Simulation summary

With transition-state theory on HSE06-D3(BJ)//r²SCAN+rVV10, we obtain for the reaction O-[C3H9Si]* + Mn(iPr-amd)2 → O-Mn(iPr-amd)* + [C3H9Si]iPr-amd (Mn(iPr-amd)2 = bis(N,N'-diisopropylacetamidinato)manganese) at a full inhibitor layer of (dimethylamino)trimethylsilane (bound by SiMe3(NMe2) + H* → SiC3H9* + C2H7N; 0.7 per nm²) on methylated a-SiO2 slab modeling SiOCH, bearing 2.8 Si-CH3 groups and 1.4 OH groups per nm² (lateral cell area 1.45 nm², under 10 Pa of gas) (remark: not checked against measurements; one patch of a glass that a learned potential made; the slab may have a lower form; with estimated vibrations) a log10 of the rate constant from the adsorbed state in s⁻¹ at 250 °C of -12.9.

With transition-state theory on HSE06-D3(BJ)//r²SCAN+rVV10, we obtain for the reaction Co(C5H5)* + H2 → CoH(C5H5)* + H* (with that H on an atom that held the fragment) on amorphous HfO2 with 6.7 OH per nm², carrying the product of O-H* + CoCp2 → O-Co(C5H5)* + CpH (1.19 nm² cell, gas at 10 Pa) (remark: not checked against measurements; one patch of a glass that a learned potential made; the precursor's own reaction is doubtful; the reference surface relaxed to a lower form; with estimated vibrations) a log10 of the rate constant from the adsorbed state in s⁻¹ at 250 °C of 2.3.

With transition-state theory on optB88-vdW//r²SCAN+rVV10, we obtain for the reaction [C6H6N]* + AlCl3 → Cl* + [C6H6N]AlCl2 at a full inhibitor layer of aniline (bound by aniline → C6H6N* + ½ H2; 5.4 per nm²) on Cu(111) (clean surface) (lateral cell area 1.48 nm², under 10 Pa of gas) (remark: not checked against measurements; a lower path may exist; a surface atom is drawn up, over an unknown barrier; an inhibitor lifts off the surface, over an unknown barrier; from a constrained structure, not a true saddle; includes a rearrangement of the surface; with estimated vibrations) a log10 of the rate constant from the adsorbed state in s⁻¹ at 250 °C of -10.5.

With transition-state theory on optB88-vdW//r²SCAN+rVV10, we obtain for the reaction Hf(NMe2)4 → Hf(NMe2)3* + NMe2* (Hf(NMe2)4 = tetrakis(dimethylamido)hafnium) at a full inhibitor layer of diethyl disulfide (bound by Et2S2 → 2 C2H5S*; 2.5 per nm²) on bare Ru(0001) (1.57 nm² cell, gas at 10 Pa) (remark: not checked against measurements; the inhibitors move aside, over an unknown barrier; with estimated vibrations) a log10 of the rate constant from the adsorbed state in s⁻¹ at 250 °C of -13.9.

Calculations on the reaction MoCl5 → MoCl5* (between the inhibitors) at a full inhibitor layer of pinacolborane (bound by HBpin → BC6H12O2* + ½ H2; 2.7 per nm²) on W(110) (clean surface) (lateral cell area 1.48 nm², under 10 Pa of gas) with transition-state theory on optB88-vdW//r²SCAN+rVV10 (remark: not checked against measurements; each molecule is taken to wait as the bound ion; from a constrained structure, not a true saddle; the adsorbed precursor is ionized, so this holds only at about one per cell; the inhibitors move aside, over an unknown barrier; the top may be a constrained point on the way into the layer; with estimated vibrations) yield a log10 of the rate constant from the adsorbed state in s⁻¹ at 400 °C of 2.0.